DFT results

| formula | space group | functional | result | measured |
|---|---|---|---|---|
| titanium tetrafluoride | C2/c | r2SCAN+rVV10 shifted to the HSE06 gap | refractive index at 589 nm (nearly perpendicular to the ab plane) 1.59; refractive index at 589 nm (along b) 1.61; refractive index at 589 nm (at 3° from a) 1.68 | - |
| Na3ZnH5 | I4/mcm | r2SCAN shifted to the HSE06 gap | refractive index at 589 nm (across c) 1.81; refractive index at 589 nm (along c) 1.83 | - |
| C6H4BCl3N2Se | C2/m | r2SCAN+rVV10 shifted to the HSE06 gap | refractive index at 589 nm (along b) 1.68; refractive index at 589 nm (at 6° from a) 2.14; refractive index at 589 nm (nearly perpendicular to the ab plane) 2.52 | - |
| C10H10Cl2N2O8 | P21/c | r2SCAN+rVV10 shifted to the HSE06 gap | refractive index at 589 nm (at 46° from a) 1.55; refractive index at 589 nm (at 28° from c) 1.85; refractive index at 589 nm (along b) 1.93 | - |
| KAgCdSe2 | Cmme | r2SCAN+rVV10 shifted to the HSE06 gap | refractive index at 589 nm (along a) 2.50; refractive index at 589 nm (along b) 2.68; refractive index at 589 nm (along c) 2.47 | - |
| Li2SrPbBr6 | R3 | r2SCAN+rVV10 shifted to the HSE06 gap | refractive index at 589 nm (across c) 2.02; refractive index at 589 nm (along c) 1.97 | - |
| C5H5Cl2CuNO | P21/c | r2SCAN+rVV10 shifted to the HSE06 gap | refractive index at 589 nm (at 32° from c) 1.74; refractive index at 589 nm (at 15° from a) 1.89; refractive index at 589 nm (along b) 1.95 | - |
| C15H9ClO | P21 | r2SCAN+rVV10 shifted to the HSE06 gap | refractive index at 589 nm (at 23° from a) 1.63; refractive index at 589 nm (along b) 2.19; refractive index at 589 nm (at 24° from c) 2.40 | - |
| Ca3Mn2Cu2As4 | P-3m1 | r2SCAN shifted to the HSE06 gap | refractive index at 589 nm (across c) 4.02; refractive index at 589 nm (along c) 3.98 | - |
| Sr2Ti2SbAsOF2 | I4mm | r2SCAN shifted to the HSE06 gap | refractive index at 589 nm (across c) 2.38; refractive index at 589 nm (along c) 3.09 | - |
| CdTcO4Br | C2/m | r2SCAN shifted to the HSE06 gap | refractive index at 589 nm (along b) 2.00; refractive index at 589 nm (perpendicular to the bc plane) 2.05; refractive index at 589 nm (along c) 2.07 | - |
| NpHBr6 | C2/m | r2SCAN+rVV10 shifted to the HSE06 gap | refractive index at 589 nm (along b) 2.05; refractive index at 589 nm (at 32° from a) 2.12; refractive index at 589 nm (at 57° from c) 3.09 | - |
| Y3BiO7 | P-1 | r2SCAN shifted to the HSE06 gap | refractive index at 589 nm (nearly perpendicular to the ab plane) 2.07; refractive index at 589 nm (at 31° from a) 2.11; refractive index at 589 nm (at 22° from b) 2.16 | - |
| CaBiGaO5 | C2/c | r2SCAN shifted to the HSE06 gap | refractive index at 589 nm (at 12° from c) 2.05; refractive index at 589 nm (along b) 2.08; refractive index at 589 nm (at 36° from a) 2.10 | - |
| LiCuSbO4 | Imma | r2SCAN shifted to the HSE06 gap | refractive index at 589 nm (along a) 1.94; refractive index at 589 nm (along b) 1.97; refractive index at 589 nm (along c) 1.89 | - |
| CaZrTeO6 | P-31c | r2SCAN shifted to the HSE06 gap | refractive index at 589 nm (across c) 1.93; refractive index at 589 nm (along c) 1.81 | - |
| YSc(AsO4)2 | I-4m2 | r2SCAN shifted to the HSE06 gap | refractive index at 589 nm (across c) 1.83; refractive index at 589 nm (along c) 1.94 | - |
| LaVF5 | C2/c | r2SCAN+U shifted to the HSE06 gap | refractive index at 589 nm (along c) 1.50; refractive index at 589 nm (along b) 1.51; refractive index at 589 nm (perpendicular to the bc plane) 1.56 | - |
| C9H6Cu3O9 | P21/m | r2SCAN+rVV10 shifted to the HSE06 gap | refractive index at 589 nm (at 24° from a) 1.58; refractive index at 589 nm (at 30° from c) 1.94; refractive index at 589 nm (along b) 1.95 | - |
| BaCuAlP2 | Cmme | r2SCAN shifted to the HSE06 gap | refractive index at 589 nm (along a) 3.20; refractive index at 589 nm (along b) 3.68; refractive index at 589 nm (along c) 3.43 | - |
| MgCoF5 | C2/c | r2SCAN+U shifted to the HSE06 gap | refractive index at 589 nm (at 3° from c) 1.48; refractive index at 589 nm (along b) 1.53; refractive index at 589 nm (nearly perpendicular to the bc plane) 1.62 | - |
| K2Ru(NO)(NO2)2Cl3 | P21/m | r2SCAN shifted to the HSE06 gap | refractive index at 589 nm (at 6° from a) 1.80; refractive index at 589 nm (along b) 1.84; refractive index at 589 nm (nearly perpendicular to the ab plane) 2.24 | - |
| BaNiF6 | R-3m | r2SCAN+U shifted to the HSE06 gap | refractive index at 589 nm (across c) 1.76; refractive index at 589 nm (along c) 1.78 | - |
| CsTiBr3 | C2/m | r2SCAN+U+rVV10 shifted to the HSE06 gap | refractive index at 589 nm (nearly perpendicular to the bc plane) 1.88; refractive index at 589 nm (at 8° from b) 1.89; refractive index at 589 nm (at 3° from c) 2.06 | - |
| FrMnGaF6 | Imma | r2SCAN+U shifted to the HSE06 gap | refractive index at 589 nm (along a) 1.51; refractive index at 589 nm (along b) 1.52; refractive index at 589 nm (along c) 1.51 | - |
| Sr2LaIrO6 | C2/m | r2SCAN shifted to the HSE06 gap | refractive index at 589 nm (at 19° from c) 2.40; refractive index at 589 nm (along b) 2.46; refractive index at 589 nm (at 53° from a) 2.69 | - |
| CuO | P42/mmc | r2SCAN shifted to the HSE06 gap | refractive index at 589 nm (across c) 2.61; refractive index at 589 nm (along c) 3.02 | CuO (C2/c): refractive index = 2.54 (long-wavelength limit, n infinity); CuO (tenorite, C2/c): refractive index = 2.63 (at 589 nm, single value given for biaxial crystal) |
| Rb2PbHgO4 | C2 | r2SCAN shifted to the HSE06 gap | refractive index at 589 nm (at 6° from a) 2.00; refractive index at 589 nm (along b) 2.02; refractive index at 589 nm (nearly perpendicular to the ab plane) 2.25 | - |
| LiFe2P3O10 | P21/m | r2SCAN+U shifted to the HSE06 gap | refractive index at 589 nm (at 21° from c) 1.69; refractive index at 589 nm (at 28° from a) 1.69; refractive index at 589 nm (along b) 1.70 | - |
| Rb3SmDy2S6 | C2/m | r2SCAN+rVV10 shifted to the HSE06 gap | refractive index at 589 nm (perpendicular to the ab plane) 2.18; refractive index at 589 nm (along b) 2.29; refractive index at 589 nm (along a) 2.29 | - |
| AgPdO2 | C2/m | r2SCAN shifted to the HSE06 gap | refractive index at 589 nm (at 52° from a) 3.44; refractive index at 589 nm (along b) 3.57; refractive index at 589 nm (at 25° from c) 3.59 | - |
| BaLaCuSe3 | Pnma | r2SCAN+rVV10 shifted to the HSE06 gap | refractive index at 589 nm (along a) 3.02; refractive index at 589 nm (along b) 2.98; refractive index at 589 nm (along c) 2.92 | - |